Simulation summary

crystal & symmetry & system & functional & mean-field Curie temperature by linear response [K] \\
\hline
MnCo3C & Pm-3m & transition: Curie & r²SCAN linear response, mean field & 1174 \\